## trigonal ordered GaTe0.5S0.5 in #164, uniaxial [1-100] strain of +1.6%
r2SCAN+D3(BJ) results
E_strained − E_unstrained: 1.705 meV atom⁻¹
applied uniaxial stress (σ > 0 for tension): 1.383 GPa

## tetragonal ordered Ge0.875Si0.125 in #115, uniaxial [100] strain of +2%
GFN1-xTB (tight binding) results
E_strained − E_unstrained: 2.426 meV atom⁻¹
applied uniaxial stress (σ > 0 for tension): 1.595 GPa

## monoclinic palladium nickel germanide Pd5NiGe4 in #6, ε = +1.5% along [100], all other strain components zero
MACE-MPA-0 (machine-learned potential) results
E_strained − E_unstrained: 1.365 meV atom⁻¹
applied uniaxial stress (σ > 0 for tension): 1.817 GPa

## La5Y3Sb8 in R-3m, +2.25% biaxial strain in the (0001) plane, other dimensions held
r²SCAN results
E_strained − E_unstrained: 13.24 meV atom⁻¹
average in-plane normal stress (+ tensile, − compressive): 2.746 GPa

## rhombohedral CdZn4Se4Te in #160, biaxially strained by +2% in the (0001) plane
BEEF-vdW results
E_strained − E_unstrained: 5.240 meV atom⁻¹
average in-plane normal stress (+ tensile, − compressive): 1.657 GPa

## orthorhombic Ti-Nb-Ru compound Ti3Nb2Ru3 in #65, +1.5% [010]/[100] shear strain
PET-MAD-S 1.6 (machine-learned potential) results
E_strained − E_unstrained: 0.731 meV atom⁻¹
shear component of the stress tensor: 0.969 GPa

## rhombohedral Al2B3P4As in #160, (0001) biaxial strain, ε_∥ = -3%, ε_⊥ = 0
GGA-PBEsol results
E_strained − E_unstrained: 23.52 meV atom⁻¹
average in-plane normal stress (+ tensile, − compressive): -8.381 GPa

## cubic Ru-Zn compound RuZn7 in #225, uniaxial [001] strain of +1%
PET-MAD-S 1.6 (machine-learned potential) results
E_strained − E_unstrained: 0.382 meV atom⁻¹
applied uniaxial stress (σ > 0 for tension): 0.824 GPa

## tetragonal SrRhNiBiSb in #129, +6.75% [100]/[001] shear strain
GGA-PBEsol results
remark: doubtful
E_strained − E_unstrained: 9.323 meV atom⁻¹

## trigonal Mg6SeS2Te3 in #157, biaxially strained by +0.5% in the (0001) plane
GGA-PBEsol results
E_strained − E_unstrained: 0.285 meV atom⁻¹
average in-plane normal stress (+ tensile, − compressive): 0.335 GPa

## orthorhombic Ca-Ag compound CaAg2 in #74, biaxially strained by -2% in the (001) plane
CHGNet 0.3.0 (machine-learned potential) results
E_strained − E_unstrained: 1.997 meV atom⁻¹
average in-plane normal stress (+ tensile, − compressive): -0.710 GPa

## orthorhombic copper(I) dicyanamide in #63, uniaxial [001] strain of +2%
MACE-MPA-0+D3(BJ) (machine-learned potential) results
remark: doubtful: it relaxed to a cell whose proportions differ from the given one's by over 8%
E_strained − E_unstrained: 1.692 meV atom⁻¹
applied uniaxial stress (σ > 0 for tension): 2.402 GPa